Ga4AlNAs4 in No. 119 was studied in SevenNet-l3i5 (machine-learned potential) (remark: without LO-TO splitting), where its highest phonon wavenumber at q = 0 (without LO–TO splitting) equals 377 cm^-1.
Ga2NP in No. 6 ((100)-plane biaxial strain: +2%) was studied in PBEsol, where its lattice constant a equals 5.996 Å, its unit cell dimension b equals 3.576 Å, its lattice parameter c equals 11.83 Å, its D_calc equals 4.831 g/cc, its average nearest-neighbor distance equals 2.093 Å and its min. N–1NN distance equals 1.966 Å.
CoNiCu in Imm2 was studied in WC, where its density of states within about 0.2 eV of the Fermi energy equals 1.169 states/eV per atom, its mean Fermi speed equals 2.349 10⁵ m/s, its spin polarization P close to the Fermi level equals -72.75 % and its highest spin magnetic moment among all atomic sites equals 1.630 Bohr magnetons.
NiAs-type MoN in P63/mmc (+2% biaxial strain in the (0001) plane) was studied in PBEsol, where its density of states within about 0.2 eV of the Fermi energy equals 0.475 states/eV per atom, its mean Fermi speed equals 6.849 10⁵ m/s, its strain energy equals 16.19 meV/atom and its average in-plane stress (σ_xx + σ_yy)/2 (tensile > 0) equals 12.88 GPa.